Sr₂CsAsCl₂ in P-6m2, #187; DFT (PBEsol); mean atomic volume 33 Å³/atom